Simulation summary

Within HSE06 ΔSCF on r²SCAN+rVV10 geometries, a surface F atom (bonded to Al of the adsorbate; 1.0 Å below the adsorbate-free surface's top heavy atom) beside reacted AlMe3 (split into C2H6AlF (with F from the slab, on F) and CH3 (on Si)) on F-terminated Si(100)-(2×1) (one F per dimer atom) (adsorbate coverage of 0.85 per nm²) (remark: its lab check passed, but had no case like this; other products may be lower) is found to have a core-level F 1s binding energy (from the vacuum level of the adsorbate-free surface, calibrated to one measured line) of 690.62 eV.

Within PBEsol ΔSCF on r²SCAN geometries, an added F atom (bonded to 1 Ti at 1.98 Å and 1 Hf at 2.14 Å with an angle of 103°; 1.8 Å into the amorphous HfO2 from the electrode's outer plane) at interstitial F (1.8 Å into the amorphous HfO2 from the electrode's outer plane) in a stack of TiN(001)/a-HfO₂/a-SiO₂/TiN(001) with 1.7 nm⁻² of excess O (remark: atoms' shifts narrowly missed their lab check; one small model of the interface; includes a wider rearrangement of the stack; the oxide's binding energies are probably too high) is found to have a core-level F 1s binding energy (from the Fermi level, calibrated to one measured line) of 684.82 eV.

Within HSE06 ΔSCF on r²SCAN+rVV10 geometries, an F atom (bonded to C; one of 4 alike) of intact adsorbed hexafluoroacetylacetone (enol) on bare α-Al2O3(0001) (coverage 0.73 per nm²) (remark: its lab check passed, but had no case like this; at best metastable, as a reacted form is lower; a bond of the surface opens) is found to have a core-level F 1s binding energy (from the vacuum level of the adsorbate-free surface, calibrated to one measured line) of 694.17 eV.

An F atom (bonded to W; one of 4 alike) of intact adsorbed WF6 on Ru(0001), with a quarter layer of O in hcp hollows (2×2) (coverage 0.99 per nm²) was studied in r²SCAN ΔSCF on r²SCAN+rVV10 geometries (remark: its lab check passed, but had no case like this; partly dissociated, with a bond stretched by over 18%; a bond of the surface opens), where its core-level F 1s binding energy (from the Fermi level, calibrated to one measured line) equals 683.57 eV.

Within RPBE ΔSCF on r²SCAN+rVV10 geometries, an F atom (bonded to Si of the surface) of reacted BF3 (split into BF2 (on Si) and F (on Si)) on NiSi(010) (clean surface, Pnma indexing, b = shortest axis) (adsorbate coverage of 0.89 per nm²) (remark: its lab check passed, but had no case like this; the thin slab distorts; the surface is metastable, as it has a lower form; other products may be lower) is found to have a core-level F 1s binding energy (from the Fermi level, calibrated to one measured line) of 684.98 eV.

An F atom (bonded to N; one of 3 alike) of intact adsorbed NF3 on bare RuAl(110) surface (adsorbate coverage of 1.00 per nm²) was studied in RPBE ΔSCF on r²SCAN+rVV10 geometries (remark: its lab check passed, but had no case like this; at best metastable, as a reacted form is lower), where its core-level F 1s binding energy (from the Fermi level, calibrated to one measured line) equals 685.12 eV.

A surface F atom (bonded to Ga; accepting an H bond from N; level with the surface's top heavy atom; one of 6 alike) of GaN(10-10), with one F on each top Ga and one H on each top N was studied in PBEsol ΔSCF on r²SCAN+rVV10 geometries (remark: its lab check passed, but had no case like this), where its core-level F 1s binding energy (from the vacuum level, calibrated to one measured line) equals 690.45 eV.

Within HSE06 ΔSCF on r²SCAN+rVV10 geometries, an F atom (bonded to Si; F-Si 1.60 Å; one of 3 alike) of intact adsorbed SiF4 on a-Si₃N₄ with 4.3 NH₂/nm² and 4.3 NH/nm² (adsorbate coverage of 0.86 per nm²) (remark: its lab check passed, but had no case like this; one small patch, and a learned potential made the glass; the surface is metastable, as it has a lower form; at best metastable, as a reacted form is lower) is found to have a core-level F 1s binding energy (from the vacuum level of the adsorbate-free surface, calibrated to one measured line) of 690.45 eV.

An F atom (bonded to 2 Hf of the surface) of the adsorbed product of the step MoF6 → MoF5* + F* on clean monoclinic HfO₂(1̄11) surface (adsorbate coverage of 0.76 per nm²) was studied in r²SCAN ΔSCF on r²SCAN+rVV10 geometries (remark: its lab check passed, but had no case like this; the product may have lower forms), where its core-level F 1s binding energy (from the vacuum level of the adsorbate-free surface, calibrated to one measured line) equals 690.28 eV.

An F atom (bonded to Ti of the surface; one of 2 alike) of reacted MoF6 (split into F4Mo (on Si and Ti) and 2 × F (on Ti)) on clean C54 TiSi₂(001) surface (adsorbate coverage of 0.64 per nm²) was studied in PBEsol ΔSCF on r²SCAN+rVV10 geometries (remark: its lab check passed, but had no case like this; the thin slab distorts; the surface is metastable, as it has a lower form; other products may be lower), where its core-level F 1s binding energy (from the Fermi level, calibrated to one measured line) equals 683.68 eV.

Within RPBE ΔSCF on r²SCAN+rVV10 geometries, an F atom (bonded to C; one of 6 alike) of intact adsorbed hexafluoroacetylacetone (enol) on adsorbate-free Ir(111) (adsorbate coverage of 0.98 per nm²) (remark: its lab check passed, but had no case like this) is found to have a core-level F 1s binding energy (from the Fermi level, calibrated to one measured line) of 686.87 eV.

Within r²SCAN ΔSCF on r²SCAN+rVV10 geometries, an F atom (bonded to Rh of the surface; one of 2 alike) of reacted SF6 (split into F3S (on Rh) and 3 × F (on Rh)) on bare Rh(111) (coverage 1.01 per nm²) (remark: its lab check passed, but had no case like this; other products may be lower) is found to have a core-level F 1s binding energy (from the Fermi level, calibrated to one measured line) of 682.85 eV.